Simulation summary

scandium substituted on the hafnium site at the 180° domain wall on (100) in ferroelectric Pca2_1 HfO2, no sign change of the tetragonal X2⁻ mode, polar layers in register, net charge -1, defect at fractional position (0, 0, 0) of the nonpolar parent, wall area 51 Å² per defect, wall migration by the shift-inside path (O stays in its cation tetrahedron) by r2SCAN+rVV10 (remark: not checked against measurements; depends on the cell's width) → barrier for the same area of wall without the defect 0.308 eV
isolated neutral Cu–Rb diatomic system, lowest-energy state found, with respect to the isolated atoms by scalar-relativistic Hartree-Fock (remark: not checked against measurements) → interaction energy (0.6 Å apart) 969.1 eV, interaction energy (0.7 Å apart) 550.4 eV, interaction energy (0.8 Å apart) 310.1 eV, interaction energy (0.9 Å apart) 183.6 eV, interaction energy (1 Å apart) 113.8 eV, interaction energy (1.1 Å apart) 73.07 eV
gaseous Ta(NtBu)(NEt2)3, name: (tert-butylimido)tris(diethylamido)tantalum (TBTDET) by ωB97M-V//ωB97X-D3(BJ) → change in the cation's energy on relaxing from the neutral's geometry -0.45 eV
Br adatom on Mo(111) by optB88-vdW//rev-vdW-DF2 (remark: the same calculation in rev-vdW-DF2 missed its lab check) → adsorption energy (negative if bound) -4.06 eV, formation energy (against HBr(g) and H2(g)) -2.44 eV
RuAl (Pm-3m), Ni on Ru's site by optB86b-vdW on r2SCAN geometries (remark: not checked against measurements) → solution energy (against bulk Ni and bulk Ru) -0.32 eV
clean TiN(100) surface, C atom (bonded to 2 H, C and S) of intact adsorbed BuSH, surface coverage 0.86 nm⁻² by PBEsol ΔSCF on r2SCAN+rVV10 geometries (remark: its lab check passed, but had no case like this; the hole is probably overscreened in this small cell) → core-level C 1s binding energy (from the Fermi level, calibrated to one measured line) 286.39 eV
In-Ga-O in the amorphous phase (In:Ga at. ratio 3:1), O atom (bonded to 1 In and 2 Ga at 1.93 to 2.13 Å), quenched structure 1, no defects by r2SCAN (remark: such values missed their lab check; a learned potential made the glass) → quadrupole coupling C_Q of ¹⁷O 5.32 MHz, field-gradient asymmetry η 0.61
clean Cu(111) surface, reaction Hf(NMe2)4 → Hf(NMe2)3* + NMe2* (Hf(NMe2)4 = tetrakis(dimethylamido)hafnium) at a full inhibitor layer of pyrrole (bound by pyrrole → C4H4N* + ½ H2; 4.0 per nm²), less one molecule per cell,, A = 1.48 nm² per cell by rev-vdW-DF2//r2SCAN+rVV10 (remark: not checked against measurements; the inhibitors move aside, over an unknown barrier) → reaction energy (from the separated reactants to the adsorbed products) -1.13 eV
loss of H⁻ from PH2(OH) on gas-phase electron attachment to leave neutral PH(OH) by CCSD(T)//ωB97X-D3(BJ) (remark: not checked against measurements) → thermochemical threshold energy at 0 K 2.53 eV
Zn(C2H5)2 on Ir(111) by rev-vdW-DF2 (remark: some starts fell apart, so it may be short-lived) → zero-point energy change on adsorption -0.03 eV, net Bader charge on the adsorbate 0.27 e, work function change on adsorption (one adsorbate per 1.03 nm²) -1.30 eV, highest harmonic wavenumber of the adsorbate 2981 cm-1
antipolar orthorhombic (Pbca) HfO2 with Mg on 3.12% of the cation sites and compensating vacancies on 1.56% of the O sites, clamped to the polar phase's (111) plane at -1% biaxial strain, in its own lowest orientation, one quasi-random Hf31MgO63 cell by HSE06 on r2SCAN+rVV10 geometries (remark: not checked against measurements) → highest filled level relative to the polar Pca21 film's (aligned at the anions) -0.09 eV, lowest empty level relative to the polar Pca21 film's (aligned at the anions) 0.02 eV
Zr in place of Hf at the 180° domain wall on (100) in polar orthorhombic (Pca21) HfO2, with the tetragonal pattern reversed and the polar layers in register, charge 0, defect at (0, 0, 0) of the non-polar parent's cell, one defect per 51 Å² of wall by r2SCAN+rVV10 (remark: not checked against measurements) → binding energy to the wall (positive if they attract) 0.036 eV, size of its energy difference between the two domains 0.000 eV